Calculated properties

Crystal & Space group & Case & Method & Result \\
\hline
W$_{5}$N$_{6}$ (11-24) & P6$_{3}$/mcm, No. 193 & - & r²SCAN & workfunction 4.35 eV \\
PdCa$_{3}$Si$_{3}$ (010) & Cmcm, No. 63 & - & r²SCAN & surface formation energy 0.89 J/m² \\
GaZn$_{2}$CuTe$_{4}$ & I-42m, No. 121 & - & r²SCAN & density 5.76 g/cm3; energy above the convex hull of competing phases 5 meV/atom; cohesion energy 2.80 eV atom⁻¹ \\
Ti$_{3}$SiO & Cmcm, No. 63 & - & linear response in r²SCAN & λ$_{ep}$ 0.26 \\
Sr$_{3}$Si$_{4}$ & C2/c, No. 15 & - & r²SCAN & cell volume per atom 25.5 A^3/atom \\
Ga$_{5}$As$_{3}$S$_{3}$ & Pmm2, No. 25 & - & r²SCAN+rVV10 & a-axis lattice thermal conductivity at 300 K (r2SCAN, phonon BTE) 19.82 W m-1 K-1; κ$_{L}$ along b at 300 K (r2SCAN, phonon BTE) 7.39 W m-1 K-1; c-axis lattice thermal conductivity at 300 K from the Boltzmann transport equation with r2SCAN 11.99 W m-1 K-1; κ-weighted median phonon MFP (r2SCAN, BTE, 300 K) 129.2 nm; isotropic average of the lattice thermal conductivity tensor at 300 K without isotopic disorder (phonon Boltzmann equation, r2SCAN meta-GGA) 13.27 W m-1 K-1; Γ$_{4ph}$/Γ$_{total}$ of heat-carrying phonons at 300 K (r2SCAN, BTE) 10.4 % \\
Mg2Zr3O8 & P63mc & (10-12) surface & r²SCAN & surface formation energy 1.26 J/m² \\
YZrB4 & P6/mmm & - & r²SCAN, from the optical spectrum & Drude plasma energy ħω_p 5.24 eV \\